First-principles data

Task: estimate the PBEsol on HSE06 geometries result for the complex formed by a substitutional fluorine impurity at the oxygen site and a substitutional arsenic impurity at the germanium site in rutile germanium dioxide (No. 136) (charge +1, spin 1/2, about Cs symmetry, nucleus: F with 2 Ge at 1.92 to 1.98 Å, part of the defect, 2.25 Å from the atom with the most spin) (remark: this charge is never the stable one; in a test radical the isotropic part was over 25% off the all-electron value).
Answer: a_iso(¹⁹F) 433 MHz and ¹⁹F axial hyperfine parameter (A∥ − a_iso)/2 85.5 MHz

Q: What does DD-PBE0 on HSE06 geometries give for the complex formed by a substitutional titanium impurity at the gallium site and a substitutional fluorine impurity at the oxygen site in beta-gallium oxide (No. 12) (charge +1, spin 1/2, on the O site with 3 Ga at a mean 1.91 Å and the Ga site with 6 O at a mean 2.00 Å, about C1 symmetry, nucleus: F with 1 Ga at 1.93 Å and 1 Ti at 2.14 Å, part of the defect, 2.14 Å from the atom with the most spin)?
A: The a_iso(¹⁹F) is -5.11 MHz, the ¹⁹F axial hyperfine parameter (A∥ − a_iso)/2 is 12.5 MHz and the atomic spin population (Voronoi partitioning) is 0.019 electrons.

Task: estimate the r2SCAN on HSE06 geometries result for Be on Si's site next to interstitial F in 4H-SiC (P63mc) (4H polytype, charge 0, spin 1/2, on the hexagonal site of Si, about Cs symmetry, nucleus: F with 1 C at 1.48 Å and 1 Be at 1.52 Å, part of the defect, 2.29 Å from the atom with the most spin) (remark: in a test radical the isotropic part was over 25% off the all-electron value).
Answer: a_iso(¹⁹F) 469 MHz and ¹⁹F axial hyperfine parameter (A∥ − a_iso)/2 35.4 MHz

Task: estimate the DD-PBE0 on HSE06 geometries result for F on O's site next to F on O's site in rutile TiO2 (P42/mnm) (charge 0, spin 1, about C2 symmetry, nucleus: F with 3 Ti at 2.12 to 2.14 Å, part of the defect, 4.06 Å from the atom with the most spin, mean of 2 alike).
Answer: a_iso(¹⁹F) -0.04 MHz, ¹⁹F axial hyperfine parameter (A∥ − a_iso)/2 0.41 MHz and atomic spin population (Voronoi partitioning) 0.000 electrons

Task: estimate the HSE result for the complex formed by a substitutional titanium impurity at the zirconium site and a substitutional fluorine impurity at the oxygen site in monoclinic zirconia (No. 14) (charge 0, spin 1/2, on the O site with 3 Zr at a mean 2.09 Å, about C1 symmetry, nucleus: F with 1 Ti at 2.14 Å and 2 Zr at 2.18 to 2.28 Å, part of the defect, 2.14 Å from the atom with the most spin) (remark: in a test radical the isotropic part was over 25% off the all-electron value).
Answer: a_iso(¹⁹F) -8.01 MHz and ¹⁹F axial hyperfine parameter (A∥ − a_iso)/2 10.7 MHz